MoTaW2 in P4/mmm / EAM (force field) / elastic constant C44: 128.2 GPa / Poisson's ratio (Hill average): 0.299 / longitudinal speed of sound in a polycrystal: 5.109 km/s / transverse speed of sound in a polycrystal: 2.734 km/s / elastic Debye temperature: 358.7 K
ZnHgAsI in No. 156 / PBEsol+D3(BJ) (remark: without LO-TO splitting) / highest zone-center phonon frequency: 257 cm⁻¹
Bi₄SnTe₇ in No. 164 / rev-vdW-DF2 / calculated smallest direct gap: 0.306 eV
PtSnS₄ in No. 164 / MACE-MPA-0+D3(BJ) (machine-learned potential) / elastic constant C44: 8.97 GPa / Poisson's ratio (Hill average): 0.298